First-principles data

TiSi (titanium monosilicide) in Cmmm
functional: optB88-vdW
lowest optical phonon at the zone centre (negative if imaginary): 99.72 cm⁻¹

AlInSb2 in P-4m2, -0.75% equibiaxial strain in (001)
functional: MACE-MPA-0 (machine-learned potential)
lowest optical phonon at the zone centre (negative if imaginary): 53.40 cm⁻¹

O8V3W in Cmmm
functional: CHGNet 0.3.0 (machine-learned potential)
lowest optical phonon at the zone centre (negative if imaginary): -243.7 cm⁻¹

Ga2InP2As in Imm2
functional: PET-OMat-S (machine-learned potential)
lowest optical phonon at the zone centre (negative if imaginary): 64.07 cm⁻¹

Mg2O4Zr in Fd-3m
functional: r2SCAN meta-GGA
lowest optical phonon at the zone centre (negative if imaginary): 163.3 cm⁻¹

AlBrLiP in R3m
functional: PET-OMAD-S (machine-learned potential)
lowest optical phonon at the zone centre (negative if imaginary): 52.93 cm⁻¹

Mn2Ni2N in Cmmm
functional: PET-OMat-S (machine-learned potential)
lowest optical phonon at the zone centre (negative if imaginary): -93.63 cm⁻¹

Al3As4Ga in P-43m, -1.5% equibiaxial strain in (111)
functional: GGA-PBEsol
lowest optical phonon at the zone centre (negative if imaginary): 75.26 cm⁻¹

α-GeTe in R3m, +2.4% uniaxial strain along [0001]
functional: SCAN
lowest optical phonon at the zone centre (negative if imaginary): 92.22 cm⁻¹

C2SiSn in P-4m2, +1.5% equibiaxial strain in (110)
functional: MACE-MPA-0 (machine-learned potential)
lowest optical phonon at the zone centre (negative if imaginary): 195.1 cm⁻¹

O6SnSrTi2 in P4/mmm
functional: MACE-MPA-0+D3(BJ) (machine-learned potential)
lowest optical phonon at the zone centre (negative if imaginary): -163.2 cm⁻¹

InZn in Pmma, in the MgZn lattice
functional: BLYP
lowest optical phonon at the zone centre (negative if imaginary): 52.07 cm⁻¹